Task: estimate the r²SCAN result for CaAl5 (space group P6/mmm).
Answer: formation energy per atom -0.14 eV/atom

Q: What does optB86b-vdW give for bismuth diselenide (space group C2/m)?
A: The formation energy per atom is -0.30 eV/atom.

Q: What does r²SCAN give for In3 Te2 (space group R-3m)?
A: The formation energy per atom is -0.21 eV/atom.

Q: What does r²SCAN give for RuO2 (space group P42/mnm)?
A: The formation energy per atom is -1.19 eV/atom.
When it is measured, the formation enthalpy is -305 kJ/mol.

Task: estimate the r²SCAN result for Ge2 K2 O7 Zr1 (space group C2/c).
Answer: formation energy per atom -2.43 eV/atom

Q: What does HSE06 give for barium tetragermanate (space group P321)?
A: The formation energy per atom is -1.98 eV/atom.

Task: estimate the HSE06 result for double perovskite Ba2CaTeO6.
Answer: formation energy per atom -2.43 eV/atom

Task: estimate the r²SCAN result for Be1 Mg1 P4 Si2 (space group I-4).
Answer: formation energy per atom -0.43 eV/atom

Q: What does r²SCAN give for Fe3 Pd4 (space group C2/m)?
A: The formation energy per atom is -0.11 eV/atom.

Task: estimate the r²SCAN+rVV10 result for germanium ditelluride (space group I-42d).
Answer: formation energy per atom -0.02 eV/atom

Task: estimate the r²SCAN+U result for AlV2O6 (space group P21).
Answer: formation energy per atom -2.64 eV/atom

Task: estimate the r²SCAN result for C3 Nb1 Ti5 (space group C2/m).
Answer: formation energy per atom -0.71 eV/atom

Q: What does r²SCAN give for Au1 Ga1 Sn1 (space group P4/nmm)?
A: The formation energy per atom is -0.11 eV/atom.

Q: What does r²SCAN give for β1-Mg3In?
A: The formation energy per atom is -0.11 eV/atom.

Task: estimate the r²SCAN+D4 result for Te2 Ti3 (space group I4/mmm).
Answer: formation energy per atom -0.64 eV/atom

Task: estimate the r²SCAN result for Pd2Tl (space group Pnma).
Answer: formation energy per atom -0.24 eV/atom